Calculated properties

An O atom (bonded to 2 Ga and 2 Zn at 1.87 to 2.42 Å) in amorphous In-Ga-Zn oxide (In:Ga:Zn = 1:3:2) (defect-free, quenched sample 5) was studied in HSE06 on r2SCAN geometries (remark: such values missed their lab check; a learned potential made the glass), where its electric quadrupole coupling constant C_Q of the O-17 nucleus equals 3.38 MHz.

An O atom (bonded to 1 In and 3 Zn; 3.43 Å from the defect) at an O vacancy (charge +2; the missing O was bonded to 4 Zn; nearest metals Zn at 2.2 Å, Zn at 2.3 Å, Zn at 2.5 Å, Zn at 2.6 Å and Zn at 2.7 Å) in amorphous In-Ga-Zn-O (In:Ga:Zn = 1:3:6) was studied in r2SCAN meta-GGA (remark: such values missed their lab check; a learned potential made the glass), where its electric quadrupole coupling constant C_Q of the O-17 nucleus equals -3.39 MHz and its asymmetry parameter of the nuclear quadrupole interaction equals 0.09.

An O atom (bonded to 2 In, 1 Ga and 1 Zn; 2.60 Å from the defect) at an O vacancy (charge +2; the missing O was bonded to 2 In and 2 Zn; nearest metals In at 2.4 Å, Zn at 2.4 Å, Zn at 2.5 Å, In at 2.7 Å and Ga at 3.4 Å) in low-density a-InGaZnO4 (ρ = 5.24 g/cm³) was studied in r2SCAN meta-GGA (remark: such values missed their lab check; a learned potential made the glass), where its electric quadrupole coupling constant C_Q of the O-17 nucleus equals -1.93 MHz and its asymmetry parameter of the nuclear quadrupole interaction equals 0.07.

An O atom (bonded to 1 In and 3 Zn; 3.25 Å from the defect) at interstitial H (charge -1; as a hydroxyl; nearest metals In at 2.3 Å, Zn at 2.4 Å, Zn at 2.5 Å, Zn at 2.5 Å and Zn at 2.6 Å) in amorphous InZnO_x (In/Zn = 1/5) was studied in LAK on r2SCAN geometries (remark: such values missed their lab check; a learned potential made the glass; metals trap two of the electrons, and in HSE06 such forms are almost never as stable as charge +1), where its electric quadrupole coupling constant C_Q of the O-17 nucleus equals 2.29 MHz.

An O atom (bonded to 1 In and 2 Ga; to 2 In and 2 Ga without the defect; 2.77 Å from the defect) at an O vacancy holding one H (charge +1; as H on metal; the missing O was bonded to 2 In and 1 Ga; nearest metals In at 2.0 Å, In at 2.1 Å, Ga at 2.8 Å, In at 3.1 Å and Ga at 3.2 Å) in amorphous InGaO_x (In/Ga = 2/1) was studied in HSE06 on r2SCAN geometries (remark: such values missed their lab check; a learned potential made the glass; includes a lasting rearrangement of the glass; the sign means little, as η is near 1), where its electric quadrupole coupling constant C_Q of the O-17 nucleus equals 5.49 MHz.

An O atom (bonded to 1 In, 1 Ga and 1 Zn; 2.82 Å from the defect) at interstitial H (charge +1; as a hydroxyl; nearest metals Zn at 2.2 Å, Ga at 2.4 Å, Zn at 2.4 Å, In at 2.6 Å and In at 2.8 Å) in amorphous In-Ga-Zn oxide (In:Ga:Zn = 2:1:1) was studied in r2SCAN meta-GGA (remark: such values missed their lab check; a learned potential made the glass), where its electric quadrupole coupling constant C_Q of the O-17 nucleus equals 4.61 MHz and its asymmetry parameter of the nuclear quadrupole interaction equals 0.27.

Within r2SCAN meta-GGA, an O atom (bonded to 2 Ga and 1 Zn; 2.56 Å from the defect) at an O vacancy holding two H (charge 0; as two H on metals; the missing O was bonded to 1 In and 2 Ga; nearest metals Ga at 2.1 Å, Ga at 2.4 Å, In at 2.5 Å, Ga at 2.9 Å and Ga at 3.3 Å) in amorphous In-Ga-Zn-O (In:Ga:Zn = 1:4:1) (remark: such values missed their lab check; a learned potential made the glass) is found to have an electric quadrupole coupling constant C_Q of the O-17 nucleus of 4.55 MHz and an asymmetry parameter of the nuclear quadrupole interaction of 0.04.

An O atom (bonded to 1 In, 1 Ga and 1 Zn; 3.12 Å from the defect) at an O vacancy holding one H (charge +1; as H on metal; the missing O was bonded to 1 In and 3 Zn; nearest metals Zn at 1.9 Å, Zn at 1.9 Å, Zn at 1.9 Å, In at 2.4 Å and Zn at 3.4 Å) in amorphous In-Ga-Zn oxide (In:Ga:Zn = 1:1:4) was studied in HSE06 on r2SCAN geometries (remark: such values missed their lab check; a learned potential made the glass), where its electric quadrupole coupling constant C_Q of the O-17 nucleus equals 5.42 MHz.